Formula	Space group	Functional	Bulk modulus [GPa]
La2ZnIn	No. 123	r2SCAN	49
Co3NiAs4	Pm	r2SCAN	151
W2NiRu	No. 123	r2SCAN	305
Y2SnBi	No. 63	r²SCAN+rVV10	64
Ti2Mo2Ru	No. 139	r2SCAN	216
LaYIn	No. 194	r2SCAN	47
NbW4Ir5	No. 123	r2SCAN	340
Zr4NiSi4	No. 12	r2SCAN	157